Simulation summary

Si3Ge (P-4m2) with Bi on 1.04% of the Si sites (3.8×10²⁰ cm⁻³), ordered alloy, periodic array of neutral dopants, site beside 2 Si and 2 Ge, at the undoped r2SCAN lattice, site symmetry mm2, no spin-orbit coupling by DFT (r2SCAN) (remark: not checked against measurements; another form is close in energy, and other methods may prefer it) => change in VBM energy due to doping, with the host atom cores as reference -0.015 eV, spectral weight retained by the valence band edge 99 %, Bi share of the VB edge 1.4 %, conduction-band shift ΔEc relative to the undoped crystal, aligned at the host cores -0.025 eV, remaining spectral weight at the bottom of the conduction band 99 %, Bi character of the CBM 0.9 %
ZnSe (F-43m) with Ga on 6.25% of the Zn sites (1.4×10²¹ cm⁻³), periodic array of neutral dopants, at the undoped r2SCAN lattice, no spin-orbit coupling by TASK on r²SCAN geometries (remark: not checked against measurements; its carriers are neither clearly free nor bound) => change in VBM energy due to doping, with the host atom cores as reference -0.027 eV, spectral weight retained by the valence band edge 99 %, Ga share of the VB edge 0.5 %, spin splitting at the top of the valence band (E_minority − E_majority) 0.025 eV
P63mc GaN containing 2.7×10²¹ cm⁻³ of Bi_N substitutional defects (6.25% of N sites), regularly spaced neutral dopants, constrained to the pristine r2SCAN cell, no SO coupling by TASK on r²SCAN geometries (remark: not checked against measurements) => change in VBM energy due to doping, with the host atom cores as reference -0.198 eV, spectral weight retained by the valence band edge 63 %, Bi share of the VB edge 0.7 %, conduction-band shift ΔEc relative to the undoped crystal, aligned at the host cores -0.191 eV, remaining spectral weight at the bottom of the conduction band 76 %, Bi character of the CBM 0.7 %
heavily doped InSb (F-43m) with 6.25% substitution of In by Mg ([Mg] = 9.0×10²⁰ cm⁻³), periodic impurity array (q = 0), undoped r2SCAN+rVV10 latt. params., w/o SOC by DFT (r2SCAN) (remark: not checked against measurements) => change in VBM energy due to doping, with the host atom cores as reference 0.046 eV, spectral weight retained by the valence band edge 99 %, Mg share of the VB edge 0.4 %, conduction-band shift ΔEc relative to the undoped crystal, aligned at the host cores 0.194 eV, remaining spectral weight at the bottom of the conduction band 95 %, Mg character of the CBM 0.8 %